Simulation summary

olivine NiMgSiO4 by r2SCAN+U → E_f -2.62 eV atom⁻¹
hexagonal Rh2CaSi in P6_3/mmc by r²SCAN → unscreened plasma frequency 3.48 eV, r.m.s. Fermi speed 4.24 ×10⁵ m/s, ρ_0 × λ 19.0 ×10⁻¹⁶ Ω m², ħω_p,min 2.42 eV, ω_p,max 4.96 eV, best-axis ρλ 10.6 ×10⁻¹⁶ Ω m²
orthorhombic Bi4PtPdBa2 in Amm2 by r2SCAN+rVV10 → average atomic basin volume of barium from Bader analysis 29.1 Å^3, average atomic basin volume of palladium from Bader analysis 23.6 Å^3, average atomic basin volume of platinum from Bader analysis 27.1 Å^3, average atomic basin volume of bismuth from Bader analysis 33.8 Å^3
Y2Sc2Ge2O in I4/mmm by r²SCAN → σ_abs/V for a small spherical nanoparticle in water at λ = 400–700 nm 16 μm²/μm³, σ_abs/V for a small spherical nanoparticle in water at λ = 700–1350 nm 6.7 μm²/μm³
tetragonal Ti4SiB in P4/mcc by r²SCAN (remark: metallic, and in good metals electrons carry most of the heat) → bulk modulus divided by modulus of rigidity 1.47, longitudinal speed of sound 8.14 km s⁻¹, shear wave velocity 4.86 km s⁻¹, v_m 5.38 km s⁻¹, Debye temperature (Θ_D) 664 K, κ_L,min 1.7 W/m-K
Ca5Au4In in P4/mmm by r²SCAN → nearest-neighbour bond length d(Ca–Au) 3.11 Å, nearest-neighbour bond length d(Ca–In) 3.33 Å
rhombohedral Sr4Se3S in R-3m by r2SCAN+rVV10 → K_0 48 GPa
monoclinic NpUSr2S6 in P2_1/c by r2SCAN+rVV10 → electron occupation of the 3p subshell per sulfur atom 4.7, VBM-referenced center of mass of the occupied S 3p partial DOS -2.69 eV
hexagonal Pt6Pd2Co in P-6m2 by r²SCAN → electric field gradient V_zz at Co -2.24 ×10²¹ V/m², EFG asymmetry (Co) 0.00, absolute value of eQV_zz/h at the cobalt nucleus 22.7 MHz, highest nuclear quadrupole resonance frequency of cobalt 4.87 MHz, electric field gradient V_zz at Pd -1.87 ×10²¹ V/m², EFG asymmetry (Pd) 0.00
monoclinic TbPr2Ce3N6 in C2/m by r²SCAN → nearest-neighbour bond length d(Ce–N) 2.47 Å, nearest-neighbour bond length d(Tb–N) 2.52 Å, nearest-neighbour bond length d(Pr–N) 2.60 Å
orthorhombic Sn3HgCs2Se8 in P2_12_12_1 by r2SCAN+rVV10 → average atomic basin volume of cesium from Bader analysis 40.7 Å^3, average atomic basin volume of mercury from Bader analysis 26.5 Å^3, average atomic basin volume of tin from Bader analysis 20.7 Å^3, average atomic basin volume of selenium from Bader analysis 37.1 Å^3
tetragonal AcNaF4 in P4/mmm by HSE → calculated lowest direct bandgap 8.66 eV, calculated E_g (with SOC) 8.28 eV, calculated smallest direct gap including spin–orbit coupling (SOC) 8.46 eV